According to the Bethe-Salpeter equation for an X-ray absorption spectrum (on r2SCAN's bands), Na2Mg3F8 (C2/m) (remark: at one of F's 3 sites) has a cross-section at the first peak of the F K edge by the Bethe-Salpeter equation of 1.36 Mb.